Simulation summary

HfZrO4 (Pc), W on Hf's site next to Y on Hf's site, polar orthorhombic phase, Hf and Zr in alternate (001) planes, charge 0, spin 1/2, about C1 symmetry, nucleus: O with 1 W at 1.89 Å, 1 Zr at 2.21 Å and 1 Y at 2.35 Å, 1.89 Å from the atom with the most spin; HSE; smallest-magnitude principal value of the ¹⁷O hyperfine tensor: 8.70 MHz; ¹⁷O principal hyperfine coupling constant (middle by magnitude): 12.2 MHz; largest-magnitude principal value of the ¹⁷O hyperfine tensor: -23.7 MHz; core-polarization contribution to the ¹⁷O isotropic hyperfine coupling constant: 6.32 MHz
alpha-Al2O3, Zn_Al-H_i associate, charge +1, spin 1/2, about C1 symmetry, nucleus: O with 3 Al at 1.89 to 1.98 Å, with the most spin; HSE; smallest-magnitude principal value of the ¹⁷O hyperfine tensor: 62.3 MHz; ¹⁷O principal hyperfine coupling constant (middle by magnitude): 62.4 MHz; largest-magnitude principal value of the ¹⁷O hyperfine tensor: -276 MHz; core-polarization contribution to the ¹⁷O isotropic hyperfine coupling constant: 95.1 MHz
monoclinic ZrO2 (P21/c), Cr on Zr's site, charge +1, spin 1/2, about C1 symmetry, nucleus: O with 1 Cr at 2.03 Å and 3 Zr at 2.18 to 2.55 Å, 2.03 Å from the atom with the most spin; HSE; smallest-magnitude principal value of the ¹⁷O hyperfine tensor: 3.29 MHz; ¹⁷O principal hyperfine coupling constant (middle by magnitude): -8.50 MHz; largest-magnitude principal value of the ¹⁷O hyperfine tensor: 14.3 MHz; core-polarization contribution to the ¹⁷O isotropic hyperfine coupling constant: -1.81 MHz
β-Ga2O3, Br_O center, charge +2, spin 1/2, on the O site with 3 Ga at a mean 1.91 Å, about C1 symmetry, nucleus: O with 3 Ga at 1.93 to 2.16 Å, with the most spin; HSE (remark: this charge is never the stable one); smallest-magnitude principal value of the ¹⁷O hyperfine tensor: 27.9 MHz; ¹⁷O principal hyperfine coupling constant (middle by magnitude): 29.3 MHz; largest-magnitude principal value of the ¹⁷O hyperfine tensor: -277 MHz; core-polarization contribution to the ¹⁷O isotropic hyperfine coupling constant: 88.2 MHz
cassiterite (SnO2), vanadium dopant on a tin site, charge 0, spin 1/2, about D2h symmetry, nucleus: O with 3 Sn at 2.05 to 2.06 Å, 3.63 Å from the atom with the most spin, mean of 4 alike; HSE; smallest-magnitude principal value of the ¹⁷O hyperfine tensor: -0.36 MHz; ¹⁷O principal hyperfine coupling constant (middle by magnitude): -0.65 MHz; largest-magnitude principal value of the ¹⁷O hyperfine tensor: -1.13 MHz; core-polarization contribution to the ¹⁷O isotropic hyperfine coupling constant: -0.01 MHz
hexagonal GeO2, N_O-Y_Ge associate, charge 0, spin 1, about C1 symmetry, nucleus: O with 2 Ge at 1.75 Å, 3.17 Å from the atom with the most spin; HSE; smallest-magnitude principal value of the ¹⁷O hyperfine tensor: -2.22 MHz; ¹⁷O principal hyperfine coupling constant (middle by magnitude): -2.27 MHz; largest-magnitude principal value of the ¹⁷O hyperfine tensor: -4.93 MHz; core-polarization contribution to the ¹⁷O isotropic hyperfine coupling constant: 0.46 MHz
monoclinic HfO2 (P21/c), Ti on Hf's site next to interstitial F, charge -2, spin 1/2, about C1 symmetry, nucleus: O with 1 Ti at 1.97 Å and 2 Hf at 2.05 to 2.08 Å, 1.97 Å from the atom with the most spin; HSE; smallest-magnitude principal value of the ¹⁷O hyperfine tensor: 2.53 MHz; ¹⁷O principal hyperfine coupling constant (middle by magnitude): 3.77 MHz; largest-magnitude principal value of the ¹⁷O hyperfine tensor: 4.50 MHz; core-polarization contribution to the ¹⁷O isotropic hyperfine coupling constant: -1.54 MHz
zincite (ZnO), Al_Zn-Cu_Zn associate, charge +1, spin 1/2, about Cs symmetry, nucleus: O with 4 Zn at 1.97 to 1.98 Å, 4.98 Å from the atom with the most spin; HSE; smallest-magnitude principal value of the ¹⁷O hyperfine tensor: -0.59 MHz; ¹⁷O principal hyperfine coupling constant (middle by magnitude): -0.60 MHz; largest-magnitude principal value of the ¹⁷O hyperfine tensor: -2.29 MHz; core-polarization contribution to the ¹⁷O isotropic hyperfine coupling constant: 0.40 MHz
wurtzite AlN, Hf_Al-O_N associate, charge +1, spin 1/2, about C1 symmetry, nucleus: O with 3 Al at 1.86 to 2.02 Å and 1 Hf at 2.13 Å, part of the defect, 2.13 Å from the atom with the most spin; HSE; smallest-magnitude principal value of the ¹⁷O hyperfine tensor: -60.6 MHz; ¹⁷O principal hyperfine coupling constant (middle by magnitude): -61.0 MHz; largest-magnitude principal value of the ¹⁷O hyperfine tensor: -91.3 MHz; core-polarization contribution to the ¹⁷O isotropic hyperfine coupling constant: 6.58 MHz
alpha-quartz SiO2 (P3221), Ga on Si's site next to Zr on Si's site, charge 0, spin 1/2, about C1 symmetry, nucleus: O with 1 Ga at 1.93 Å and 1 Zr at 2.05 Å, with the most spin; HSE (remark: HSE06, which gave the structure, may spread the hole too far); smallest-magnitude principal value of the ¹⁷O hyperfine tensor: 76.9 MHz; ¹⁷O principal hyperfine coupling constant (middle by magnitude): 78.2 MHz; largest-magnitude principal value of the ¹⁷O hyperfine tensor: -277 MHz; core-polarization contribution to the ¹⁷O isotropic hyperfine coupling constant: 101 MHz
anatase TiO2 (I41/amd), Mg on Ti's site next to N on O's site, charge 0, spin 1/2, about Cs symmetry, nucleus: O with 3 Ti at 1.91 to 1.99 Å, 2.69 Å from the atom with the most spin, mean of 2 alike; HSE; smallest-magnitude principal value of the ¹⁷O hyperfine tensor: -1.77 MHz; ¹⁷O principal hyperfine coupling constant (middle by magnitude): -2.33 MHz; largest-magnitude principal value of the ¹⁷O hyperfine tensor: -10.4 MHz; core-polarization contribution to the ¹⁷O isotropic hyperfine coupling constant: 2.09 MHz
InGaZnO4 (P2/m), N on O's site next to N on O's site, Ga and Zn ordered in rows, charge +1, spin 1/2, on the O site with 2 Ga and 2 Zn at a mean 1.99 Å and the O site with 2 Ga and 2 Zn at a mean 1.99 Å, about C2h symmetry, nucleus: O with 2 Ga at 1.87 to 1.93 Å and 2 Zn at 1.98 to 2.25 Å, 2.83 Å from the atom with the most spin, mean of 4 alike; HSE; smallest-magnitude principal value of the ¹⁷O hyperfine tensor: -1.02 MHz; ¹⁷O principal hyperfine coupling constant (middle by magnitude): 3.93 MHz; largest-magnitude principal value of the ¹⁷O hyperfine tensor: 4.10 MHz; core-polarization contribution to the ¹⁷O isotropic hyperfine coupling constant: 1.18 MHz